DFT results

Crystal  Symmetry  System  Theory  Remark  Result
HfCo4Al8  #12  -  DFT-PBEsol  -  density of states within about 0.4 eV of the Fermi level 0.616 states/eV per atom
hcp zinc  -  Cd_{Zn} center, Cd doping level: 4.17%  DFT-PBE  -  density of states within about 0.4 eV of the Fermi level 0.235 states/eV per atom
CoNi4Al2Si3  #38  Ag_{Ni} center (next to 2 Al, 6 Ni and 6 Si), Ag doping level: 12.5%  LAK  -  density of states within about 0.4 eV of the Fermi level 0.355 states/eV per atom
Mg2SnCdSe4  #123  Cl_{Se} center (next to 4 Cd and 2 Mg), Cl doping level: 25%  DFT-PBEsol  -  density of states within about 0.4 eV of the Fermi level 0.238 states/eV per atom
Zr6Co4GeSi5  #8  -  DFT-PBE  -  density of states within about 0.4 eV of the Fermi level 0.761 states/eV per atom
Ge9Sn  #160  V_{Ge}^{0} center (site 6 of 9), 30-atom supercell  DFT (r2SCAN)  -  density of states within about 0.4 eV of the Fermi level 0.207 states/eV per atom
Sn2S2SeTe  #156  -  r2SCAN+rVV10  -  density of states within about 0.4 eV of the Fermi level 0.187 states/eV per atom
PtNi3Al4  R3  -  DFT-PBE  doubtful  density of states within about 0.4 eV of the Fermi level 0.278 states/eV per atom
In4Sb3N  P-43m  -  DFT (r2SCAN)  -  density of states within about 0.4 eV of the Fermi level 0.360 states/eV per atom
Ti6CN5  #12  O_{N} center (site 3 of 3), O doping level: 10%  DFT-PBEsol  -  density of states within about 0.4 eV of the Fermi level 0.381 states/eV per atom
TiTaO4  #109  Mn_{Ti} center, Mn doping level: 25%  DFT-PBEsol  doubtful  density of states within about 0.4 eV of the Fermi level 0.311 states/eV per atom; spin polarisation near the Fermi level 47.46 %
Zr2OsCu  #123  V_{Os}^{0} center, 32-atom supercell  DFT-PBE  -  density of states within about 0.4 eV of the Fermi level 0.813 states/eV per atom
Au5Sn  #155  V_{Au}^{0} center (next to 10 Au and 2 Sn), 24-atom supercell  DFT (LDA)  doubtful  density of states within about 0.4 eV of the Fermi level 0.314 states/eV per atom
HfZrN  #31  Ta_{Zr} center, 1 in every 8 substituted  r2SCAN+SOC  -  density of states within about 0.4 eV of the Fermi level 0.398 states/eV per atom
Si4CGe3  Amm2  -  GFN1-xTB (tight binding)  -  density of states within about 0.4 eV of the Fermi level 0.178 states/eV per atom
Hg3Li  #194  Li_{Hg}^{0} center, 24-atom supercell  PBE+D4  -  density of states within about 0.4 eV of the Fermi level 0.306 states/eV per atom